Calculated properties

r2SCAN gives Sc6CBi2 [Fm-3m] a wavelength (dip in reflectance) of 490 nm and a reflectance (dip in reflectance) of 34 %.